1. O on N's site in a stack of monoclinic HfO2(010) between TiN(001) electrodes with 3.7 more O per nm², in the electrode's outer plane at interface 1, at a site bonded to 5 Ti, 9.4×10¹³ per cm²: DFT-PBEsol (remark: one site in one model) Q_Bader(O) -1.32 e